DFT (PBEsol) predicts that Na₂Zn₂AsP in P6̄m2, No. 187 has a calculated Eg (direct) of 0.67 eV. hybrid DFT (HSE06) predicts that Sn3SeS2 in P21 has a calculated Eg (direct) of 1.56 eV and a density of 5.14 g/cm^3. hybrid DFT (HSE06) predicts that K₂TlF₃ in I4/mmm, No. 139 has a calculated Eg (direct) of 4.01 eV. hybrid DFT (HSE06) gives lunar caustic in R3m, No. 160 a calculated Eg (direct) of 4.09 eV.